Computed values

Formula	Space group	observed	Method	Density [g/cm³]	Energy above competing phases [meV/atom]	Cohesive energy [eV/atom]
EuCO3	R-3c	-	DFT-r2SCAN	4.93	56	6.00
AlSeI	P2_1/m	density = 3.3 g/cm³ (monoclinic)	r2SCAN+rVV10	3.97	32	3.51